Task: estimate the SCAN result for CsScBr2Cl (P4/mmm).
Answer: mean atomic volume 30.3 A^3/atom

Q: What does r2SCAN give for the (110) surface of Nb1 P1 (No. 109) (5.9 Å thick film)?
A: The work function is 3.78 eV.

Task: estimate the PBE result for Ni substituting for Co (site 4 of 4) in TiTa2Co9 (P4/mmm) (5.56% Ni).
Answer: density of states N(E) averaged over approximately E$_{F}$ ± 0.4 eV 1.058 states/eV per atom

Task: estimate the PBE+D3(BJ) result for a neutral V$_{\mathrm{Se}}$ center in Mg1 Se2 Sr1 (No. 166) (28-atom supercell under -1.5% (0001) biaxial strain ({111} of the parent cubic lattice), pure-element chemical potentials) (remark: doubtful: it includes the strain energy of another functional's geometry).
Answer: E$_{form}$ 4.41 eV

Q: What does HSE06 give for a Ta$_{\mathrm{Mo}}$ center in a sheet of Mo1 S2 (1 of 12 replaced)?
A: The calculated widest band gap in the vicinity of the Fermi level is 1.460 eV, the calculated highest occupied to lowest unoccupied eigenvalue gap is 0.341 eV, the net spin magnetic moment per cell is 1 μ_B and the maximum local spin moment is 0.106 μ_B.

Q: What does PBE give for the (110) surface of CrTaO4 (I41md) (9.3 Å film)?
A: The ionization potential (IP) is 6.35 eV.

Q: What does SevenNet-0 (machine-learned potential) give for the (100) surface of As1 Mo2 P1 (No. 31) (4.9 Å thick film)?
A: The surface energy per unit area is 1.31 J/m2.

Q: What does MACE-MPA-0 (machine-learned potential) give for Mg5 O7 Zn2 (No. 166)?
A: The E$_{f}$ is -2.43 eV per atom.

Q: What does r2SCAN give for ScAuGe (F-43m)?
A: The cell length a is 6.235 Å, the mass density is 8.621 g/cm3, the nearest-neighbor distance averaged over all atoms is 2.700 Å and the Ge–neighbour distance averaged over the 4 closest atoms is 2.700 Å.

Q: What does PBE+rVV10L give for O8 Sc1 Ta2 Y1 (No. 3) (remark: doubtful: it includes the strain energy of another functional's geometry)?
A: The E$_{f}$ is -3.29 eV per atom.

Task: estimate the r2SCAN+D3(BJ) result for an isolated sheet of Sb2 Se2 Te1 (No. 160) (1-layer-thick film) (remark: doubtful).
Answer: E$_{vac}$ − E$_{CBM}$ 4.61 eV

Task: estimate the PBE result for the (110) surface of Ge1 O4 Si1 (No. 20) (10.2 Å thick film) (remark: doubtful: a label or description may not fit the structure that was computed).
Answer: slab thickness between the outermost nuclei 6.933 Å

Q: What does PET-OMAD-S (machine-learned potential) give for Si1 Sn3 (No. 115)?
A: The mean atomic volume is 30.6 A^3/atom.

Task: estimate the PBEsol result for the (10-10) surface of Co1 Fe1 (No. 166) (5.0 Å thick film).
Answer: work function 4.64 eV

Q: What does HSE06 give for the (11-20) surface of Zn2STe (P3m1) (6.1 Å film)?
A: The calculated energy gap is 3.04 eV.
In experiments on bulk ZnS0.5Te0.5 (alloy), the band gap is 2.36 eV.

Task: estimate the PBE+D3(BJ) result for a sheet of W2Mo2S7Se (Pm) (2 layers).
Answer: cleavage energy E$_{cl}$ 0.57 J/m2

Task: estimate the PBE result for a neutral Al$_{\mathrm{Ga}}$ center (site 4 of 4) in Al1 Ga4 Sb5 (No. 8) (30-atom cell, chemical potentials of the pure elements) (remark: doubtful).
Answer: E$_{form}$ 0.01 eV

Q: What does MACE-MPA-0 (machine-learned potential) give for BaEu3O4 (Pm-3m)?
A: The bulk modulus B is 77 GPa.

Q: What does PET-OMat-S+D3(BJ) (machine-learned potential) give for In1 N3 Sr3 (No. 176)?
A: The E$_{f}$ is -0.60 eV per atom.

Q: What does PBE give for the (110) surface of P1 W1 (No. 109) (6.8 Å thick film)?
A: The work function is 4.22 eV.

Task: estimate the PBE result for a neutral V$_{\mathrm{Zr}}$ center in Hf1 N2 Zr1 (No. 187) (36 atoms/cell).
Answer: density of states N(E) averaged over approximately E$_{F}$ ± 0.4 eV 0.263 states/eV per atom

Task: estimate the PBE result for a neutral V$_{\mathrm{N}}$ center in Al1 N1 (48 atoms/cell).
Answer: net spin magnetic moment per cell 1 μ_B and maximum local spin moment 0.294 μ_B

Q: What does PET-MAD-S 1.6 (machine-learned potential) give for a vanadium dopant on a tantalum site (site 2 of 2) in N4 Ta3 W1 (No. 187) (1 of 12 replaced)?
A: The substitutional energy is -0.21 eV.

Q: What does GFN1-xTB (tight binding) give for a sheet of Mo3SeS5 (remark: doubtful: the cell and its end members may not have kept one structure)?
A: The ΔE$_{mix}$ vs. isostructural 2D MoSe$_{2}$ and 2D MoS$_{2}$ is -5.046 meV/atom.

Task: estimate the PBE result for Al10 Mo1 W1 (No. 149).
Answer: density of states N(E) averaged over approximately E$_{F}$ ± 0.4 eV 0.199 states/eV per atom

Q: What does PBE give for Al3 As1 In1 N2 P1 (No. 6)?
A: The mean atomic volume is 17.2 A^3/atom.

Q: What does LDA give for O substituting for N (site 1 of 4) in Ge3Si3N8 (C2) (6.25% O)?
A: The calculated highest occupied to lowest unoccupied eigenvalue gap is 0.164 eV.

Task: estimate the PBE result for the (100) surface of Pd3 Pt2 (No. 12) (8.1 Å thick film).
Answer: work function 5.17 eV

Task: estimate the PBEsol result for Li3 Mg1 (No. 225).
Answer: mass density 0.930 g/cm3, nearest-neighbor distance averaged over all atoms 2.968 Å, cell length a 6.855 Å, Li–neighbour distance averaged over the 8 closest atoms 2.968 Å and Mg–neighbour distance averaged over the 8 closest atoms 2.968 Å

Q: What does LDA (VWN) give for the (001) surface of Ti3Nb2N5 (Immm) (15.2 Å film)?
A: The calculated energy gap is 0.00 eV.

Q: What does PBEsol give for Mo2 O8 Ti1 V1 (No. 2)?
A: The calculated energy gap is 0.00 eV.

Task: estimate the RPBE+D3 result for Cd1 Cl4 Zn1 (No. 12) (remark: doubtful: it includes the strain energy of another functional's geometry).
Answer: E$_{f}$ -1.10 eV per atom